Computed values

[r2SCAN meta-GGA] Ru5B2 [P-6m2, hexagonal]: formation energy = -0.17 eV per atom
[r2SCAN meta-GGA] Ca3NbO5 [P21/c, monoclinic]: formation energy = -3.09 eV per atom